Computed values

We ran PBEsol on rescaled r2SCAN geometries on Ar trapped at a vacancy of Al in TiAl in P4/mmm (remark: not checked against measurements; run without spin, though r2SCAN would give the crystal moments) and found that its common logarithm of the vacancy content per matrix atom that puts half of the Ar in Ar–vacancy complexes at 100 °C is -59.3, its common logarithm of the vacancy content per matrix atom that puts half of the Ar in Ar–vacancy complexes at 400 °C is -33.2 and its common logarithm of the vacancy content per matrix atom that puts half of the Ar in Ar–vacancy complexes at 800 °C is -21.1.